First-principles data

| formula | case | theory | remark | result |
|---|---|---|---|---|
| the aqueous cleavage of the Ge-O bond of Ge(OH)3-OSiH3 (a cluster model of SiGe's oxide) by HF | 1 further explicit water, etchant at 1 mol/L, associative path | DLPNO-CCSD(T)/CBS//B3LYP-D4 plus ωB97M-V/SMD solvation | this method missed its lab check; the change with temperature is unreliable | log10 of the Eyring rate per bond in s⁻¹ (80 °C, 1 mol/L of etchant) 2.5 |
| the aqueous cleavage of the Zr-O bond of Zr(OH)3-OZr(OH)3 (a cluster model of ZrO2) by OH⁻ | 3 further explicit waters, etchant at 1 mol/L, hydrolysis | LC-ωPBE-D3(BJ)/SMD//B3LYP-D4 | this method missed its lab check; the change with temperature is unreliable; the metal has fewer neighbors than in many solids, so may react far more easily than its film; the metal may hold too few waters; ωB97M-V's barriers on metals are below measured ones; forms with a further bridge, which can be much lower, were left out | log10 of the Eyring rate per bond in s⁻¹ (80 °C, 1 mol/L of etchant) 5.6 |
| aqueous cleavage of the Si-O bond of Si(CH3)(OH)2-OSiH3 (a cluster model of a low-k organosilicate) by H2O2 (keeping its O-O bond) | extra explicit waters: 3, etchant: 1 M, mechanism: associative | PBE0-D3(BJ)/SMD//B3LYP-D4 | this method missed its lab check; the change with temperature is unreliable | log10 of the Eyring rate per bond in s⁻¹ (80 °C, 1 mol/L of etchant) -3.2 |
| rupture of the silicon–oxygen bond of the low-k organosilicate model compound Si(CH3)(OH)2-OSiH3 by H3PO4 in an aqueous medium | extra explicit waters: 2, etchant: 1 M, mechanism: associative | PBE0-D3(BJ)/SMD//B3LYP-D4 | this method missed its lab check; the change with temperature is unreliable | log10 of the Eyring rate per bond in s⁻¹ (80 °C, 1 mol/L of etchant) 0.3; log10 of the Eyring rate per bond in s⁻¹ (160 °C, 1 mol/L of etchant) 0.9 |
| splitting of Si(GeH3)2(OH)-GeH3 (model cluster for SiGe) at its Si–Ge bond by the HF2⁻ anion together with the NH4⁺ cation in aqueous medium | microsolvated by 3 additional H2O, c(preassociated etchant) = 1 mol/L, associative path | r2SCAN-D4/SMD//B3LYP-D4 | this method missed its lab check; the change with temperature is unreliable; ωB97M-V's barriers for Ge and SiGe are far above those from measured etch rates | log10 of the Eyring rate per bond in s⁻¹ (80 °C, 1 mol/L of preassociated etchant) 2.0 |
| Si(SiH3)3-Cl + OH⁻ (Si-Cl cleavage in water, cluster model of halogen-etched Si) | 3 additional explicit water molecules, 1 M etchant, direct pathway without adduct formation | DLPNO-CCSD(T)/CBS//B3LYP-D4 plus ωB97M-V/SMD solvation | this method missed its lab check; the change with temperature is unreliable | log10 of the Eyring rate per bond in s⁻¹ (80 °C, 1 mol/L of etchant) 4.8 |
| aqueous cleavage of the Si-Si bond of SiH2-SiH2 in the ring SiH2(SiH2)4 (a cluster model of amorphous silicon) by water | direct pathway with no adduct intermediate, in pure water, 3 extra water molecules treated explicitly | ωB97M-V/C-PCM//B3LYP-D4 | this method missed its lab check; the change with temperature is unreliable | log10 of the Eyring rate per bond in s⁻¹ (80 °C, in pure water) -7.5; log10 of the Eyring rate per bond in s⁻¹ (160 °C, in pure water) -5.3 |
| water-only wet etch step on an oxidized Hf nitride surface (cluster HfF3-NH2, Hf-N bond hydrolyzed) | +3 explicit H2O, pure H2O, hydrolysis | r2SCAN-D4/SMD//B3LYP-D4 | this method missed its lab check; the change with temperature is unreliable; the metal has fewer neighbors than in many solids, so may react far more easily than its film; the metal may hold too few waters; ωB97M-V's barriers on metals are below measured ones | log10 of the Eyring rate per bond in s⁻¹ (80 °C, in pure water) 6.2; log10 of the Eyring rate per bond in s⁻¹ (160 °C, in pure water) 7.4 |
| aqueous-phase reaction of H2O with GeH2(GeH3)-GeH3 (Ge cluster model) that breaks the Ge-Ge bond | direct pathway with no adduct intermediate, in pure water, 2 extra water molecules treated explicitly | PBE0-D3(BJ)/SMD//B3LYP-D4 | this method missed its lab check; the change with temperature is unreliable; ωB97M-V's barriers for Ge and SiGe are far above those from measured etch rates | log10 of the Eyring rate per bond in s⁻¹ (80 °C, in pure water) -14.2; log10 of the Eyring rate per bond in s⁻¹ (160 °C, in pure water) -10.7 |
| the aqueous cleavage of the Sn-O bond of Sn(OH)F2-OSn(OH)3 (a cluster model of SnO2) by acid hydrolysis with H3O⁺ | 3 further explicit waters, etchant at 1 mol/L, hydrolysis | ωB97M-V/C-PCM//B3LYP-D4 | this method missed its lab check; the change with temperature is unreliable; the metal has fewer neighbors than in many solids, so may react far more easily than its film; the metal may hold too few waters; ωB97M-V's barriers on metals are below measured ones; forms with a further bridge, which can be much lower, were left out | log10 of the Eyring rate per bond in s⁻¹ (80 °C, 1 mol/L of etchant) 2.9; log10 of the Eyring rate per bond in s⁻¹ (160 °C, 1 mol/L of etchant) 4.6 |
| aqueous oxidation of the Ge-Si bond of Ge(OH)2-Si on an edge of a ten-atom cage cut from silicon and capped with H, as on a (100) face, with Si elsewhere (a cluster model of SiGe) by peracetic acid | 1 M etchant, +3 explicit H2O, multi-step oxidation | ωB97M-V/C-PCM//B3LYP-D4 | this method missed its lab check; the change with temperature is unreliable; ωB97M-V's barriers for Ge and SiGe are far above those from measured etch rates | log10 of the Eyring rate per bond in s⁻¹ (80 °C, 1 mol/L of etchant) -4.2 |